First-principles data

1. native oxide of Co metal (wurtzite CoO(0001) model, 5.7 bridging OH groups per nm²), acetylacetone (enol) adsorbed, surface cell area 1.40 nm²: r2SCAN+rVV10 shortest distance from the molecule's O to the surface's Co 2.12 Å, shortest distance from the molecule's H to the surface's O 2.00 Å, net Bader charge of the adsorbed molecule -0.03 e